Simulation summary

Compound; Space group; Method; Result
La2Pd2GeP; P-6m2; DFT-r2SCAN; "average La Bader charge 1.65 e; average Pd Bader charge -0.75 e; average Ge Bader charge -0.71 e; average P Bader charge -1.07 e"
BaCaMgBi₂; Cmc2₁, No. 36; r2SCAN+rVV10; "average Ba Bader charge 1.31 e; average Ca Bader charge 1.37 e; average Mg Bader charge 1.47 e; average Bi Bader charge -2.07 e"
La₂MnNi₃As₄; P4̄m2, No. 115; DFT-r2SCAN; "average La Bader charge 1.57 e; average Mn Bader charge 0.68 e; average Ni Bader charge -0.16 e; average As Bader charge -0.83 e"
Cs2MnInCl6; R-3m; r2SCAN+U+rVV10; "average Cs Bader charge 0.88 e; average Mn Bader charge 1.44 e; average In Bader charge 1.28 e; average Cl Bader charge -0.75 e"
Ag₃Cl₃F; Cmcm, No. 63; r2SCAN+rVV10; "average Ag Bader charge 0.76 e; average Cl Bader charge -0.53 e; average F Bader charge -0.71 e"
Au6Zn2Al; C2/m; DFT-r2SCAN; "average Au Bader charge -0.52 e; average Zn Bader charge 0.62 e; average Al Bader charge 1.91 e"
CaCoTe₂O₈; Cmmm, No. 65; r2SCAN+U; "average Ca Bader charge 1.61 e; average Co Bader charge 1.50 e; average Te Bader charge 3.36 e; average O Bader charge -1.23 e"
YZr₂Pd₉; P4/mmm, No. 123; DFT-r2SCAN; "average Y Bader charge 1.72 e; average Zr Bader charge 1.81 e; average Pd Bader charge -0.59 e"
YSc3Te6; P21/m; r2SCAN+rVV10; "average Y Bader charge 1.83 e; average Sc Bader charge 1.69 e; average Te Bader charge -1.15 e"
PbGeS3; P21/c; r2SCAN+rVV10; "average Pb Bader charge 1.12 e; average Ge Bader charge 1.42 e; average S Bader charge -0.85 e"
NbNiRuPt; Pmmm, No. 47; DFT-r2SCAN; "average Nb Bader charge 1.47 e; average Ni Bader charge -0.06 e; average Ru Bader charge -0.38 e; average Pt Bader charge -1.03 e"
C20H24Cd2Cl4N2O4; P-1; r2SCAN+rVV10; "average N Bader charge -1.13 e; average H Bader charge 0.15 e; average Cd Bader charge 1.28 e; average C Bader charge 0.20 e; average O Bader charge -1.26 e; average Cl Bader charge -0.67 e"